Calculated properties

HSE06 hybrid DFT gives Mo on Al's site in alpha-Al2O3 (space group R-3c) (charge +1, spin 1, about C1 symmetry, nucleus: O with 3 Al at 1.85 to 2.01 Å and 1 Mo at 1.99 Å, 1.99 Å from the atom with the most spin) a principal ¹⁷O hyperfine value (smallest in size) of -3.39 MHz, a principal ¹⁷O hyperfine value (middle in size) of -4.11 MHz, a principal ¹⁷O hyperfine value (largest in size) of 6.08 MHz and a core-polarization part of the isotropic ¹⁷O hyperfine coupling of 3.79 MHz.
HSE06 hybrid DFT gives the La–N complex ($\mathrm{La_{Hf}}$–$\mathrm{N_{O}}$) in hafnium zirconium oxide HfZrO$_4$ (space group Pc) (polar orthorhombic phase, Hf and Zr in alternate (001) planes, charge +1, spin 1/2, on the O site with 2 Hf and 2 Zr at a mean 2.19 Å, about C1 symmetry, nucleus: O with 1 N at 1.36 Å, 1 Hf at 2.27 Å and 2 Zr at 2.35 to 2.38 Å, 1.36 Å from the atom with the most spin) (remark: this charge is never the stable one) a principal ¹⁷O hyperfine value (smallest in size) of 13.1 MHz, a principal ¹⁷O hyperfine value (middle in size) of 16.6 MHz, a principal ¹⁷O hyperfine value (largest in size) of -104 MHz and a core-polarization part of the isotropic ¹⁷O hyperfine coupling of 32.2 MHz.
HSE06 hybrid DFT predicts that the N–Ti complex ($\mathrm{N_{O}}$–$\mathrm{Ti_{Mg}}$) in magnesium oxide MgO (charge 0, spin 1/2, about C4v symmetry, nucleus: O with 5 Mg at 2.12 to 2.14 Å and 1 Ti at 2.20 Å, 2.2 Å from the atom with the most spin) has a principal ¹⁷O hyperfine value (smallest in size) of 0.57 MHz, a principal ¹⁷O hyperfine value (middle in size) of 0.57 MHz, a principal ¹⁷O hyperfine value (largest in size) of -0.85 MHz and a core-polarization part of the isotropic ¹⁷O hyperfine coupling of -0.61 MHz.
HSE06 hybrid DFT predicts that the Al–vacancy complex ($\mathrm{Al_{Zr}}$–$\mathrm{Vac_{O}}$) in baddeleyite (ZrO$_2$) (charge +2, spin 1/2, on the O site with 3 Zr at a mean 2.09 Å, about C1 symmetry, nucleus: O with 1 Al at 1.85 Å and 2 Zr at 2.09 to 2.20 Å, 2.38 Å from the atom with the most spin) has a principal ¹⁷O hyperfine value (smallest in size) of -14.5 MHz, a principal ¹⁷O hyperfine value (middle in size) of -15.0 MHz, a principal ¹⁷O hyperfine value (largest in size) of -73.4 MHz and a core-polarization part of the isotropic ¹⁷O hyperfine coupling of 16.2 MHz.
HSE06 hybrid DFT predicts that the Li–N complex ($\mathrm{Li_{Ga}}$–$\mathrm{N_{O}}$) in monoclinic Ga$_2$O$_3$ (charge 0, spin 1/2, on the O site with 3 Ga at a mean 1.91 Å and the Ga site with 6 O at a mean 2.00 Å, about C1 symmetry, nucleus: O with 1 N at 1.36 Å and 1 Ga at 1.96 Å, 1.36 Å from the atom with the most spin) has a principal ¹⁷O hyperfine value (smallest in size) of 12.4 MHz, a principal ¹⁷O hyperfine value (middle in size) of 15.6 MHz, a principal ¹⁷O hyperfine value (largest in size) of -109 MHz and a core-polarization part of the isotropic ¹⁷O hyperfine coupling of 33.1 MHz.
HSE06 hybrid DFT gives the In–Li complex ($\mathrm{In_{Hf}}$–$\mathrm{Li_{i}}$) in monoclinic HfO$_2$ (charge +1, spin 1/2, about C1 symmetry, nucleus: O with 2 Hf at 2.07 to 2.11 Å, 1 In at 2.28 Å and 1 O at 2.33 Å, 2.33 Å from the atom with the most spin) a principal ¹⁷O hyperfine value (smallest in size) of 18.2 MHz, a principal ¹⁷O hyperfine value (middle in size) of 19.6 MHz, a principal ¹⁷O hyperfine value (largest in size) of -192 MHz and a core-polarization part of the isotropic ¹⁷O hyperfine coupling of 60.3 MHz.
HSE06 hybrid DFT predicts that the Hf–vacancy complex ($\mathrm{Hf_{Ge}}$–$\mathrm{Vac_{O}}$) in alpha-quartz GeO$_2$ (space group P3$_1$21) (charge +1, spin 1/2, about C1 symmetry, nucleus: O with 2 Ge at 1.74 to 1.75 Å, 3.36 Å from the atom with the most spin) (remark: this charge is never the stable one) has a principal ¹⁷O hyperfine value (smallest in size) of -5.76 MHz, a principal ¹⁷O hyperfine value (middle in size) of -5.80 MHz, a principal ¹⁷O hyperfine value (largest in size) of -8.18 MHz and a core-polarization part of the isotropic ¹⁷O hyperfine coupling of 0.36 MHz.
HSE06 hybrid DFT predicts that the Al–Li complex ($\mathrm{Al_{Si}}$–$\mathrm{Li_{i}}$) in quartz (SiO$_2$) (space group P3$_2$21) (charge -1, spin 1/2, about C1 symmetry, nucleus: O with 2 Si at 1.60 to 1.63 Å, 3.63 Å from the atom with the most spin) (remark: this charge is never the stable one) has a principal ¹⁷O hyperfine value (smallest in size) of -24.2 MHz, a principal ¹⁷O hyperfine value (middle in size) of -24.5 MHz, a principal ¹⁷O hyperfine value (largest in size) of -36.6 MHz and a core-polarization part of the isotropic ¹⁷O hyperfine coupling of 2.62 MHz.